## diamond-cubic Ge (space group Fd3̄m, No. 227), substitutional carbon atom complexed with a lattice vacancy (C_Ge–V_Ge), at the measured lattice, charge -2, spin 1, about Cs symmetry, nucleus: Ge with 4 Ge at 2.46 to 2.51 Å, 4.92 Å from the atom with the most spin, mean of 2 alike
DD-PBE0 on HSE06 geometries results
remark: the isotropic part lacks core polarization
a_iso(⁷³Ge): -3.42 MHz
⁷³Ge anisotropic hf coupling A_aniso (A∥ = A_iso + 2A_aniso): -0.52 MHz

## N3 Nb4 (space group I4/mmm, No. 139), interstitial hydrogen (Hᵢ) diffusion, quantum tunneling not included, direction of highest diffusivity, lying in the (001) plane
RPBE + harmonic transition-state theory on rescaled r2SCAN geometries and vibrations results
remark: not checked against measurements; a lower path may have been missed
log₁₀[D(100 °C)/(m² s⁻¹)]: -49.7
log₁₀[D(400 °C)/(m² s⁻¹)]: -29.7
log₁₀[D(800 °C)/(m² s⁻¹)]: -20.4
Arrhenius activation energy E_a of diffusion at 400 °C: 3.31 eV
base-10 logarithm of the Arrhenius prefactor for diffusion in m²/s at 400 °C: -4.9

## bare w-ZnO(101̄0), ordered monolayer of the thiol C6H5F9S (R-SH → RS* + H*, R = 1H,1H,2H,2H-perfluorohexyl, H* on a surface anion), packing density 2.98 molecules/nm², 1 per supercell
rev-vdW-DF2 results
remark: this kind of calculation missed its lab check; such tilts were far too large
tail tilt angle θ from the surface normal: 49 degrees

## Al2 Pt1 (space group Fm3̄m, No. 225), O at a vacancy of Pt near Pt on Al's site
PBEsol + defect scattering theory results
remark: not checked against measurements
residual resistivity per atomic percent in the dilute limit: 17.0 μΩ cm per at.%

## protolytic elimination of CH₄ from Al(CH₃)₃ + PH₃ to form Al(CH₃)₂(PH₂) in the gas phase
ωB97M-V//ωB97X-D3(BJ) results
enthalpy change from reactants to products at 298 K: -46.7 kJ mol⁻¹
ΔG of reaction at 100 °C and 1 bar: -47.1 kJ mol⁻¹
ΔG of reaction at 200 °C and 1 bar: -47.5 kJ mol⁻¹
ΔG of reaction at 300 °C and 1 bar: -47.8 kJ mol⁻¹
ΔG of reaction at 400 °C and 1 bar: -48.2 kJ mol⁻¹

## Si3≡Si• dangling bond near the Al₂O₃/Si(001) interface, 0.5 Å into the Si from interface 2, the lower (001) face of Si against Al2O3, total charge 0, reaction: Si• + NH3 → Si-NH2 + H
r2SCAN+rVV10 results
remark: one path at one site in one model; the bonds that change differ from those named; the end is hardly a minimum; the products have a lower arrangement; not checked against measurements
activation energy for the reverse reaction, E_a,r: 0.01 eV

## α-Ga2O3 (R-3c) with F on 2.08% of the O sites (1.3×10²¹ cm⁻³), periodic array of neutral dopants, at the undoped r2SCAN lattice, no spin-orbit coupling
TASK on r2SCAN geometries results
remark: not checked against measurements
electron Fermi energy (E_F − E_c) from the unperturbed host band structure at the same carrier concentration: 1.208 eV
rigid-band density of states at the Fermi level of the undoped host at the same electron concentration: 2e+21 per eV per cm³

## amorphous Ga-Zn oxide (Ga:Zn = 5:1), Ga atom (bonded to 4 O; 3.19 Å from the defect) at an O vacancy with one H 4.0 Å away (charge +1; as H on metal; the missing O was bonded to 3 Ga; the metals nearest to the vacant site are Ga at 1.7 Å, Ga at 2.1 Å, Ga at 2.4 Å, Ga at 3.0 Å and Ga at 3.4 Å)
DFT-r2SCAN results
remark: such values missed their lab check; a learned potential made the glass; includes a lasting rearrangement of the glass
NQCC C_Q for Ga-71: -22.1 MHz
quadrupole asymmetry parameter η: 0.85